Simulation summary

Compound	Space group	System	Theory	Remark	Result
AlAsGa₂Te₃	#8	(221) surface plane	DFT-r2SCAN	-	surface energy σ 0.46 J/m2
chalcopyrite As₂BeSi	#122	-	DFT-HSE06	-	calculated Eg (direct) 1.64 eV; calculated band-gap energy (incl. SOC) 1.54 eV
H₂La₃Pd₃Zn₃	#189	no spin	DFT-r2SCAN	-	volume per atom 18.6 Å^3/atom
Fe5Co4	I4/mmm	(100) surface	DFT-r2SCAN	-	surface energy σ 2.88 J/m2
Bi₂Cs₂O₅	#74	(100) surface plane	DFT-r2SCAN	-	work function 4.86 eV
AlCu₂InSe₄	#82	(121) surface plane	DFT-r2SCAN	may be polar	surface energy σ 0.57 J/m2
Na2O2	Immm	(011) surface	DFT-r2SCAN	-	surface energy σ 0.36 J/m2
zirconium thallium carbide	#194	-	DFT-r2SCAN	-	net spin moment 0.00 μB per atom
LiOSeY	#129	-	DFT-HSE06	-	volume per atom 16.8 Å^3/atom
BiOsSb14Te24	Cm	-	r2SCAN+rVV10	-	net spin moment 0.00 μB per atom
Fe5Ni	Cmmm	(010) surface	DFT-r2SCAN	-	surface energy σ 2.36 J/m2
PdPt8	I4/mmm	-	DFT-r2SCAN	-	equilibrium crystal shape (ECS) elongation 1; equilibrium crystal shape (ECS) flatness 1.02; largest {hkl} Wulff area fraction 50 %; weighted surface energy γ̄ (Wulff shape) 1.78 J/m2; nanoparticle formation energy (size 5 nm) 0.208 eV atom⁻¹; equilibrium morphology sphericity 0.94
BaLiSb	#194	Sb vacancy	a hydrogen-like model (on r2SCAN+rVV10's band mass)	a hydrogen-like estimate	donor ionisation energy EC − ED calculated with HSE06 0.01 eV
LiNb₂O₄	#58	-	DFT-r2SCAN	-	calculated band gap 0.00 eV
gallium sesquitelluride	#9	(110) surface plane	DFT-r2SCAN	may be polar	surface energy σ 0.41 J/m2
IrO₄Ru	#65	-	DFT-r2SCAN	-	largest local moment 0.50 Bohr magnetons; saturation magnetisation μ_0M_s 0.00 T; magnitude of the spin polarisation of the Fermi-level density of states 0.00 %; energy of the lowest non-ferromagnetic order relative to the ferromagnetic state -16 meV per magnetic atom